Q: What does rev-vdW-DF2 give for rhombohedral Ge3Sc2Se3Te3 in R3m?
A: The average volume per atom is 26 Å3/atom.

Q: What does r²SCAN give for Sr2HfTiO6 in P4/mmm (at 5 GPa)?
A: The 50th-percentile optical transition energy is 8.051 eV.

Q: What does DD-RSH-CAM give for tetragonal CaO2 in I4/mmm (pressurized to 4 GPa)?
A: The theoretical energy gap is 7.1 eV.

Task: estimate the CHGNet 0.3.0 (machine-learned potential) result for CoN in F-43m (+2% biaxial strain in the (110) plane).
Answer: E(ε) − E(0) -0.067 meV/atom and average in-plane stress (tensile positive) 0.514 GPa